DFT results

the reaction Ru(cymene)(chd)* → Ru(cymene)* + chd* on Ru(0001) precovered with 7.5 O per nm² (1.59 nm² cell, chd: 1,3-cyclohexadiene, cymene: p-cymene) was studied in harmonic transition-state theory on rev-vdW-DF2 (remark: this method missed its lab check on clean surfaces' barriers; the path may rise further; only an estimate, as no saddle converged; may be too fast, as any rise to the separated fragments isn't counted), where its log10 of the reactive sticking coefficient at 300 °C, neglecting site blocking by the layer equals -3.7.
Within harmonic transition-state theory on rev-vdW-DF2, the surface reaction HCOOH(ads) → HCOO(ads) + H(ads) on Cp-covered Rh(211) (1.7 Cp nm⁻²) (1.78 nm² surface supercell) (remark: this method missed its lab check on clean surfaces' barriers; the search may have missed a lower arrangement of the layer; any barrier to entering the layer is left out) is found to have a log10 of the reactive sticking coefficient at 300 °C, neglecting site blocking by the layer of 0.0.
Within harmonic transition-state theory on RPBE//rev-vdW-DF2, the reaction SiCl4* → SiCl3* + Cl* on Si-terminated PtSi(011) (axes b < a < c) precovered with 3.8 PF3 per nm² (1.58 nm² cell) (remark: the layer has a lower arrangement that the search missed; the barrier may be too high, as the path starts above the reactants' lowest state; the surface itself rearranges; the layer rearranges into a higher form than its reference, and a lower one may exist; may be too fast, as any rise to the separated fragments isn't counted) is found to have a log10 of the reactive sticking coefficient at 300 °C, neglecting site blocking by the layer of -25.4.
H2O2(ad) → 2 OH(ad) on Ir(111) (PF3 precoverage: 2.9 nm⁻²) (1.03 nm² surface supercell) was studied in harmonic transition-state theory on r2SCAN+rVV10//rev-vdW-DF2 (remark: the same calculation in rev-vdW-DF2 missed its lab check on clean surfaces' barriers; any barrier to entering the layer is left out), where its log10 of the reactive sticking coefficient at 300 °C, neglecting site blocking by the layer equals 0.0.
the elementary step Co(CH2CHCH2)(CO)3* → Co(CO)3* + CH2CHCH2* on CoSi(100) (Co/Si termination) precovered with 2.6 N(CH3)2 per nm² (1.56 nm² surface supercell) was studied in harmonic transition-state theory on r2SCAN+rVV10//rev-vdW-DF2 (remark: the same calculation in rev-vdW-DF2 missed its lab check on clean surfaces' barriers; the path may rise further; only an estimate, as no saddle converged; the slab's lower magnetic state isn't used; may be too fast, as any rise to the separated fragments isn't counted; further bonds break past the saddle), where its log10 of the reactive sticking coefficient at 300 °C, neglecting site blocking by the layer equals 0.0.
Mo((CH3)3CN)2(N(CH3)2)2* dissociating to Mo((CH3)3CN)2(N(CH3)2)* + N(CH3)2* on Mo(110) with θ(Si) = 11.4 nm⁻² (1.75 nm² surface supercell) was studied in harmonic transition-state theory on RPBE//rev-vdW-DF2 (remark: the surface itself rearranges; may be too fast, as any rise to the separated fragments isn't counted), where its common logarithm of the reaction probability per molecule striking the surface from the gas at 300 °C equals -26.0.
chlorine transfer to the surface (SiCl4* → SiCl3* + Cl*) on tetragonal WSi2(112) with Si termination and an initial Cl adatom density of 8.0 nm⁻² (1.24 nm² surface supercell) was studied in harmonic transition-state theory on optB88-vdW//rev-vdW-DF2 (remark: the same calculation in rev-vdW-DF2 missed its lab check on clean surfaces' barriers; the layer has a lower arrangement that the search missed; the barrier may be too high, as the path starts above the reactants' lowest state; the surface itself rearranges; the layer rearranges into a higher form than its reference, and a lower one may exist; may include a further rebuilding of the surface; may be too fast, as any rise to the separated fragments isn't counted), where its log10 of the reactive sticking coefficient at 300 °C, neglecting site blocking by the layer equals -27.0.
the elementary step Si2H6* → SiH3SiH2* + H* on RuSi(110) (CsCl structure, Ru/Si termination) precovered with 7.2 Cl nm⁻² (0.97 nm² surface supercell) was studied in harmonic transition-state theory on RPBE//rev-vdW-DF2 (remark: the surface itself rearranges; the layer rearranges into a higher form than its reference, and a lower one may exist; any barrier to entering the layer is left out), where its log10 of the reactive sticking coefficient at 300 °C, neglecting site blocking by the layer equals -11.9.
Within harmonic transition-state theory on RPBE//rev-vdW-DF2, the reaction AlH3(N(CH3)3)* → AlH2(N(CH3)3)* + H* on Al/Rh-terminated RhAl(110) precovered with 11.9 F per nm² (1.01 nm² cell) (remark: the layer has a lower arrangement that the search missed; the saddle has no imaginary mode on a rigid slab; the surface itself rearranges; counts from the reactant's rearranged layer; may include a further rebuilding of the surface; any barrier to entering the layer is left out; the saddle is mainly another motion than the bond's breaking; may be too fast, as any rise to the separated fragments isn't counted) is found to have a log10 of the reactive sticking coefficient at 300 °C, neglecting site blocking by the layer of 0.0.
Within harmonic transition-state theory on rev-vdW-DF2, the reaction Ta(CH3)3Cl2* → Ta(CH3)3Cl* + Cl* on Si-terminated TaSi2(10-12) precovered with 6.5 CH3 per nm² (1.53 nm² surface supercell) (remark: this method missed its lab check on clean surfaces' barriers; the saddle has no imaginary mode on a rigid slab; the surface itself rearranges; the layer rearranges into a higher form than its reference, and a lower one may exist; may be too fast, as any rise to the separated fragments isn't counted) is found to have a log10 of the reactive sticking coefficient at 300 °C, neglecting site blocking by the layer of -21.7.
Within harmonic transition-state theory on rev-vdW-DF2, the elementary step NbBr5* → NbBr4* + Br* on the Si termination of NbSi2(10-12) at 16.9 nm⁻² Nb precoverage (1.53 nm² surface supercell) (remark: this method missed its lab check on clean surfaces' barriers; the surface itself rearranges; counts from the reactant's rearranged layer; the layer is metastable; only an estimate, as no saddle converged; may be too fast, as any rise to the separated fragments isn't counted) is found to have a common logarithm of the reaction probability per molecule striking the surface from the gas at 300 °C of 0.0.
the reaction AlH3(N(CH3)3)* → AlH2(N(CH3)3)* + H* on Al-terminated Al3Ta(110) precovered with 7.2 Br per nm² (1.4 nm² cell) was studied in harmonic transition-state theory on rev-vdW-DF2 (remark: this method missed its lab check on clean surfaces' barriers; the layer has a lower arrangement that the search missed; the surface itself rearranges; may include a further rebuilding of the surface; may be too fast, as any rise to the separated fragments isn't counted), where its log10 of the reactive sticking coefficient at 300 °C, neglecting site blocking by the layer equals -3.1.